First-principles data

At the HSE06-D3(BJ)//r²SCAN+rVV10 level, the reaction O-H* + Si(NCO)4 → O-Si(NCO)3* + HNCO (first ligand exchange) on α-Al2O3(0001) hydroxylated to 15.3 bridging OH/nm² (lateral cell size 1.37 nm²) shows a theoretical thin-slab band gap including surface states before the reaction of 5.60 eV, an E_HOMO − E_vac of the slab before the reaction step of -6.36 eV, a lowest unoccupied eigenvalue of the slab prior to the step (E_vac = 0) of -0.76 eV, a theoretical energy gap of the reacted thin slab including surface states once any gaseous product has left of 5.74 eV, an E_HOMO (slab, vs. vacuum, after reaction, any gas product removed) of -7.11 eV and a vacuum-aligned lowest empty level of the slab after reaction and purge of any gaseous product of -1.37 eV. At the HSE06-D3(BJ)//r²SCAN+rVV10 level, the etch step (*CH2)(*O)2SiF + H(g) → (*CH2)(*O)SiHF + *O• (H• breaking the Si-O back bond, from the Si side; CH2 in place of one of the site's O neighbours) on low-cristobalite SiO2(101) carrying 4.9 single silanol (≡Si–OH) sites per nm² (1.63 nm² slab model) (remark: the saddle may be that of another motion) shows a theoretical electronic band gap of the thin slab in the transition structure, with surface states included of 2.97 eV.